Q: What does ωB97M-V//ωB97X-D3(BJ) give for the appearance of O⁺ from gas-phase OH under electron impact (co-products: H + 2 e⁻) (remark: not checked against measurements)?
A: The thermochemical threshold E_th(0 K) is 18.17 eV.